Q: What does PBE+U give for Co3 Cr2 O8 (Cmce)?
A: The formation energy is -1.53 eV atom⁻¹.

Task: estimate the PBE result for Cr4 Fe1 Mg1 O8 (Imm2).
Answer: formation energy -1.98 eV atom⁻¹

Task: estimate the PBE result for Co2 Ni1 Te4 (Fd-3m) (remark: doubtful: it includes the strain energy of another functional's geometry).
Answer: formation energy -0.20 eV atom⁻¹

Q: What does PBE give for Ca1 Cl6 Pb2 (I4/mmm)?
A: The formation energy is -1.44 eV atom⁻¹.